First-principles data

Compound; Symmetry; Method; Remark; Result
palladium platinum selenide PdPt4Se8; R-3m, #166; r²SCAN; -; "permittivity at 633 nm (ε1) 6.1; permittivity at 633 nm (ε2) 16"
strontium nickel hydride Sr2NiH4; Pmmn, #59; r²SCAN; -; "energy above hull 38 meV/atom; cohesive energy 3.04 eV/atom; density 3.74 g/cm³"
Mg5AgGa6 intermetallic; Immm, #71; r²SCAN; -; "electrons per atom (filled shells, Ag 4d) 9.8; band centre from the Fermi level (filled shells, Ag 4d) -5.44 eV; electrons per atom (filled shells, Ga 4s) 1.4; band centre from the Fermi level (filled shells, Ga 4s) -6.04 eV; electrons per atom (filled shells, Ga 4p) 2.7; band centre from the Fermi level (filled shells, Ga 4p) -3.25 eV"
scandium iron rhodium boride Sc2FeRh5B2; P4/mbm, #127; r²SCAN; metallic, and in good metals electrons carry most of the heat; "electronic thermal conductivity by Wiedemann Franz at 300 K (PBEsol) 19 W/(m K); bulk over shear modulus 2.07; longitudinal sound speed 6.37 km/s; transverse sound speed 3.45 km/s; mean sound speed 3.85 km/s; Debye temperature 487 K; minimum lattice thermal conductivity 1.3 W/(m K)"